DFT results

rutile SnO2 (space group P42/mnm), Fe on Sn's site, in its lowest form at each charge | HSE06 hybrid DFT (remark: not checked against measurements) | relaxation volume (charge -1, Fermi level at the valence band top): -2.0 Å³ | relaxation volume (charge -1, Fermi level at the conduction band bottom): -10.8 Å³
CuAu-I ordered In<sub>0.5</sub>Ga<sub>0.5</sub>As (space group #115), vacancy-Te pair (v<sub>Ga</sub>–Te<sub>As</sub>), an ordered alloy, in its lowest form at each charge | HSE06 hybrid DFT (remark: not checked against measurements) | relaxation volume (charge -1, Fermi level at the valence band top): -1.9 Å³ | relaxation volume (charge -1, Fermi level at the conduction band bottom): -18.5 Å³ | slope of the formation energy with tensile biaxial strain in the (001) plane (charge -1, Fermi level at the valence band top): 4 meV/% | slope of the formation energy with tensile strain under uniaxial stress along [100] of the tetragonal cell (charge -1, Fermi level at the valence band top, minimum over orientations): -7 meV/% | slope of the formation energy with tensile strain under uniaxial stress along [100] of the tetragonal cell (charge -1, Fermi level at the valence band top, maximum over orientations): 10 meV/%
diamond cubic elemental silicon (space group #227), S-Bi pair (S<sub>Si</sub>–Bi<sub>Si</sub>), in its lowest form at each charge | HSE06 hybrid DFT | relaxation volume (charge 0): 11.9 Å³ | slope of the formation energy with tensile biaxial strain in the (001) plane (charge 0): -91 meV/% | slope of the formation energy with tensile strain under uniaxial stress along [110] (charge 0, minimum over orientations): -74 meV/% | slope of the formation energy with tensile strain under uniaxial stress along [110] (charge 0, maximum over orientations): -12 meV/%
W (space group Im-3m), Mo on W's site next to a vacancy of W, in the lowest form on its migration path | DFT (PBEsol) (remark: a rival form or path lies close; this method missed its lab check) | relaxation volume: -5.8 Å³
wurtzite zinc monoxide, S-Ag pair (S<sub>O</sub>–Ag<sub>Zn</sub>), in its lowest form at each charge | DD-r2SCAN (remark: not checked against measurements) | relaxation volume (charge -1, Fermi level at the valence band top): 16.7 Å³ | relaxation volume (charge -1, Fermi level at the conduction band bottom): 14.3 Å³ | slope of the formation energy with tensile biaxial strain in the (001) plane (charge -1, Fermi level at the valence band top): -151 meV/% | slope of the formation energy with tensile strain under uniaxial stress along [100] (charge -1, Fermi level at the valence band top, minimum over orientations): -50 meV/% | slope of the formation energy with tensile strain under uniaxial stress along [100] (charge -1, Fermi level at the valence band top, maximum over orientations): -37 meV/%
alpha-Al2O3 (space group R-3c), Ga on Al's site next to La on Al's site, in its lowest form at each charge | DD-r2SCAN (remark: not checked against measurements) | relaxation volume (charge 0): 20.7 Å³ | slope of the formation energy with tensile biaxial strain in the (001) plane (charge 0): -740 meV/% | slope of the formation energy with tensile strain under uniaxial stress along [100] (charge 0, minimum over orientations): -265 meV/% | slope of the formation energy with tensile strain under uniaxial stress along [100] (charge 0, maximum over orientations): -259 meV/%
zinc-blende GaP (space group F-43m), interstitial Pd, in the lowest form on its migration path | r2SCAN meta-GGA (remark: not checked against measurements) | relaxation volume (charge 0): 10.0 Å³
α-gallium mononitride, Si-Li pair (Si<sub>Ga</sub>–Li<sub>Ga</sub>), in its lowest form at each charge | DD-r2SCAN (remark: not checked against measurements) | relaxation volume (charge 0): -3.0 Å³ | slope of the formation energy with tensile biaxial strain in the (001) plane (charge 0): 35 meV/% | slope of the formation energy with tensile strain under uniaxial stress along [100] (charge 0, minimum over orientations): 10 meV/% | slope of the formation energy with tensile strain under uniaxial stress along [100] (charge 0, maximum over orientations): 13 meV/%